First-principles data

MACE-MPA-0+D3(BJ) (machine-learned potential) run on C8H8BrNO2 (P21), at 1 GPa (remark: doubtful: it relaxed to a cell whose proportions differ from the given one's by over 8%; without LO-TO splitting) finished: top optical phonon = 3493 cm⁻¹
PBEsol run on Ga6O (R-3m) (remark: without LO-TO splitting) finished: top optical phonon = 573 cm⁻¹
PBEsol run on AuTaF6 (P42/mcm) (remark: without LO-TO splitting) finished: top optical phonon = 673 cm⁻¹
SevenNet-0+D3(BJ) (machine-learned potential) run on C2P4O4Se3 (C2/c) (remark: without LO-TO splitting) finished: top optical phonon = 1268 cm⁻¹
SevenNet-l3i5 (machine-learned potential) run on HgGeH6 (Fm-3m) (remark: without LO-TO splitting) finished: top optical phonon = 1358 cm⁻¹
MACE-MPA-0 (machine-learned potential) run on CoNiAs (Pnma) (remark: without LO-TO splitting) finished: top optical phonon = 300 cm⁻¹
rev-vdW-DF2 run on In2S2Te (R3m) (remark: without LO-TO splitting) finished: top optical phonon = 254 cm⁻¹
HSE12s run on TaMo (Pm-3m), at the lattice parameters of MoW (remark: without LO-TO splitting) finished: top optical phonon = 257 cm⁻¹
PET-MAD-S 1.6 (machine-learned potential) run on Ta5Sn (Cmmm) (remark: without LO-TO splitting) finished: top optical phonon = 200 cm⁻¹
GFN1-xTB (tight binding) run on Ga5ScN6 (Pmm2) (remark: without LO-TO splitting) finished: top optical phonon = 577 cm⁻¹
rVV10 run on InSnCrF6 (P3) (remark: without LO-TO splitting) finished: top optical phonon = 504 cm⁻¹
PET-OMat-S (machine-learned potential) run on Zr3Si5C8 (P3m1) (remark: without LO-TO splitting) finished: top optical phonon = 847 cm⁻¹